According to r2SCAN meta-GGA, a sheet of Ge$_{3}$Bi$_{3}$SbAs$_{2}$Se$_{12}$ (remark: doubtful: the cell and its end members may not have kept one structure) has an energy of mixing from GeBiSbSe4 and GeBiAsSe4 as such sheets of -7.062 meV/atom.